Calculated properties

crystal	symmetry	case	experiment	method	calculated band gap [eV]
Li₃AlHfO₅	Cm, No. 8	-	-	HSE06	6.74
Ca₁₂SiC₂₃	Pm, No. 6	-	-	r2SCANh	2.14
CdZnTe2	R3m	-	-	HSE06+D3	1.79
Mg₂SnS₄	Pnma, No. 62	-	band gap 2.05 eV (orthorhombic, approximate)	HSE06	3.24
IrSbS	Pca2₁, No. 29	-	-	HSE06	1.77
NASICON-type Na₄Zr₂Si₃O₁₂	-	-	-	HSE06	6.10
CdGe3O7	P-1	-	-	HSE06	3.19
Na₂Ba₃O₄	R-3m, No. 166	-	-	r2SCAN+rVV10	2.81
Mn₄VN₅	I-4, No. 82	-	-	HSE06	0.38
Cu₃PSe₃S	Pmn2₁, No. 31	-	-	HSEsol	1.55
ordered Ge₀.₅Si₀.₅	R-3m, No. 166	-	Ge0.5Si0.5 (alloy, amorphous): optical gap 1.45 eV (film, hydrogenated a-Si,Ge:H, about 50 at.% Ge, glow discharge, Tauc plot)	HSE06	0.85
Bi₂TeO₆	P2₁2₁2₁, No. 19	-	-	HSE06	3.76
Ba5BeB2N6	I4/mmm	start: r²SCAN	-	GW (G0W0 from r2SCAN)	2.56
Sr₄LaAsSe₄	I4/mmm, No. 139	-	-	r2SCAN+rVV10	0.64
Co₂ZnGa₄Si	P2, No. 3	-	-	r2SCAN+rVV10	0.00
BeGeAsP	Cc, No. 9	-	-	G0W0 with spin-orbit coupling	1.54